With SevenNet-l3i5 (machine-learned potential), we obtain for Ba$_{2}$ZrS$_{2}$Te$_{2}$ (I4/mmm, No. 139) an elastic constant C44 of 8.79 GPa, a Poisson's ratio (Hill average) of 0.322, a longitudinal speed of sound in a polycrystal of 3.559 km/s, a transverse speed of sound in a polycrystal of 1.823 km/s and an elastic Debye temperature of 191.8 K.
With r2SCAN+D3(BJ), we obtain for SbInSe$_{2}$Te (Cm, No. 8) (remark: without LO-TO splitting) a top optical phonon of 202 cm⁻¹.
Calculations on Zr$_{3}$S$_{2}$ (I4/mmm, No. 139) with r2SCAN+rVV10 yield a density of states within about 0.4 eV of the Fermi level of 0.471 states/eV per atom.
Calculations on KLiSe (P-6m2, No. 187) with DSH yield a calculated band gap of 4.1 eV.
Calculations on Ba$_{2}$Sr$_{2}$AsSbBr$_{2}$ (P2/m, No. 10) with HSE yield an energy of mixing from Sr4AsSbBr2 and Ba4AsSbBr2 in the P2/m structure of 16.83 meV/atom.
With HISS, we obtain for Cr3Si-type Mo$_{3}$Sn (-0.8% (110) biaxial strain) a volume of 16 Å³ per atom.
Calculations on NaInSe2 (C2) (on the lattice of NaInS2) with GGA-PBEsol (remark: without LO-TO splitting) yield a top optical phonon of 256 cm⁻¹.
Calculations on ordered ZnSe$_{0.5}$Te$_{0.5}$ (I-42d, No. 122) with PET-OMat-S (machine-learned potential) yield a bulk modulus of 48 GPa.
Calculations on L12 Fe3Pt (Pm-3m) (+2.4% biaxial strain in the (110) plane, other dimensions held) with DFT-LDA yield a density of states within about 0.2 eV of the Fermi level of 1.260 states/eV per atom, a mean Fermi velocity of 2.829 10⁵ m/s, a spin polarisation near the Fermi level of -57.87 % and a largest spin moment on one atom of 2.691 μB. In experiments on unstrained Fe3Pt (Cu3Au type, Pm-3m), the ordered moment is 2.7 μB (for Fe, 4.2 K, atomically ordered).
Calculations on SrBi$_{2}$O$_{6}$ (P-31m, No. 162) (under 12 GPa pressure) with r²SCAN (remark: without LO-TO splitting) yield a top optical phonon of 641 cm⁻¹.
Calculations on ordered AlP$_{0.75}$As$_{0.25}$ (I-42m, No. 121) (ε_[001] = -1.2%, uniaxial) with GGA-PBEsol yield a volume of 21 Å³ per atom.
Calculations on TaPt (Pmma, No. 51) (ε_[001] = -1%, uniaxial) with EAM (force field) (remark: doubtful: it relaxed to a cell whose proportions differ from the given one's by over 8%) yield a volume of 17 Å³ per atom.